Calculated properties

With LDA, we obtain for Hf6 Pd1 Sb1 [Pm-3] an E_f of -0.34 eV per atom.